compound, symmetry, functional, result
Na2PdCl4, P4/ncc, r2SCAN, nearest neighbours (Pd–Cl) 2.32 Å; nearest neighbours (Na–Cl) 2.79 Å
TiPtSi, P21/m, r2SCAN, nearest neighbours (Pt–Si) 2.37 Å; nearest neighbours (Ti–Si) 2.59 Å
BaPd2F6, "I4/mmm, #139", r2SCAN, nearest neighbours (Pd–F) 2.05 Å; nearest neighbours (Ba–F) 2.69 Å
Sc6PTe5, "C2/m, #12", r2SCAN, nearest neighbours (Sc–P) 2.53 Å; nearest neighbours (Sc–Te) 2.92 Å
Sr2Pd4AgSn3, "P-4m2, #115", r2SCAN, nearest neighbours (Pd–Sn) 2.63 Å; nearest neighbours (Pd–Ag) 2.72 Å; nearest neighbours (Sr–Pd) 3.47 Å
NbV4W, "F-43m, #216", r2SCAN, nearest neighbours (V–V) 2.49 Å; nearest neighbours (Nb–V) 2.92 Å; nearest neighbours (V–W) 2.92 Å
Cs2NaTlCl4, "P2/m, #10", r2SCAN+rVV10, nearest neighbours (Na–Cl) 2.92 Å; nearest neighbours (Tl–Cl) 3.15 Å; nearest neighbours (Cs–Cl) 3.33 Å
CsBiCdI6, "P312, #149", r2SCAN+rVV10, nearest neighbours (Cd–I) 2.99 Å; nearest neighbours (Bi–I) 3.08 Å; nearest neighbours (Cs–I) 3.77 Å
Y4IrTe, "Pnma, #62", r2SCAN, nearest neighbours (Y–Ir) 2.88 Å; nearest neighbours (Y–Te) 3.17 Å
K2SrSnTe4, "I-42m, #121", r2SCAN+rVV10, nearest neighbours (Sn–Te) 2.78 Å; nearest neighbours (Sr–Te) 3.27 Å; nearest neighbours (K–Te) 3.48 Å
Rb3AgF6, P21/c, r2SCAN, nearest neighbours (Ag–F) 2.08 Å; nearest neighbours (Rb–F) 2.68 Å
Ce2PuN3, Immm, r2SCAN, nearest neighbours (Pu–N) 2.50 Å; nearest neighbours (Ce–N) 2.51 Å
YVMnGe2, I-4m2, r2SCAN, nearest neighbours (Ge–Ge) 2.49 Å; nearest neighbours (Mn–Ge) 2.53 Å; nearest neighbours (V–Ge) 2.53 Å; nearest neighbours (Y–Ge) 3.11 Å
Y5Ag, "C2/m, #12", r2SCAN, nearest neighbours (Y–Ag) 3.06 Å; nearest neighbours (Y–Y) 3.39 Å
Ce2SF4, R-3m, r2SCAN+U, nearest neighbours (Ce–F) 2.39 Å; nearest neighbours (Ce–S) 3.09 Å
Ba2Sr2Bi2O, "I4/mmm, #139", r2SCAN+rVV10, nearest neighbours (Sr–O) 2.55 Å; nearest neighbours (Ba–O) 3.01 Å; nearest neighbours (Sr–Bi) 3.52 Å